First-principles data

crystal & symmetry & theory & energy of mixing from WMoSSe3 and WMoSTe3 in the Pm structure [meV/atom] \\
\hline
ordered W$_{0.5}$Mo$_{0.5}$S$_{0.5}$TeSe$_{0.5}$ & Pm & RPA@r²SCAN & 4.467 \\